First-principles data

formula  system  theory  remark  contrib. of named motion to band [%]
amorphous SiO2 with 4.1 OH per nm²  band of the skeletal bend at Hf bonded to three N and O (mixed with the skeletal bend at N bonded to two C and Hf; torsion of CH3 bonded to N; one mode per cell) at the reacting site after the step O-H* + Hf(NEtMe)4 → O-Hf(NEtMe)3* + HNEtMe, 1.5 nm² cell  r2SCAN+rVV10  one small patch, and a learned potential made the glass; the product may have lower forms; less sure, as it couples to atoms that were held  22